With MACE-MPA-0 (machine-learned potential), we obtain for a neutral Ta-on-Pb antisite (TaPb) in rhombohedral TaAlPb2O6 (R-3) (40-atom cell, from the pure elements) a formation energy of 1.2 eV.

With r²SCAN, we obtain for a neutral Rb vacancy (VRb) in rhombohedral RbBrCl2 (R-3m) (48-atom cell, from the pure elements) a formation energy of 5.4 eV.

With DFT-LDA, we obtain for neutral interstitial O (O_i) in monoclinic Al3Ga2N5 (C2/m) (40-atom cell, from the pure elements) (remark: doubtful: it includes the strain energy of another functional's geometry) a formation energy of 0.8 eV.

With HSE, we obtain for a neutral Nb vacancy (site 3 of 3) in Nb5Ir7 (Pmm2) (24-atom cell, Ir-rich) (remark: doubtful: it includes the strain energy of another functional's geometry) a formation energy of 2.2 eV.

Calculations on neutral interstitial C (C_i) in tetragonal GaCu2BaS4 (I-42m) (32-atom cell, from the pure elements) with optPBE-vdW (remark: doubtful: it includes the strain energy of another functional's geometry) yield a formation energy of 3.0 eV.

Calculations on a neutral Ag vacancy (VAg) in cubic Tl2AgPdCl6 (Fm-3m) (40-atom cell, from the pure elements) with PET-OMat-S (machine-learned potential) yield a formation energy of 0.2 eV.

Calculations on a neutral Ni vacancy (VNi) in tetragonal NiCoY2B2N2 (P-4m2) (32-atom cell, from the pure elements) with GGA-PBEsol yield a formation energy of 2.9 eV.

Calculations on a neutral Os vacancy (VOs) in cubic Os2Th (Fd-3m) (24-atom cell, Os-rich) with r²SCAN yield a formation energy of 1.9 eV.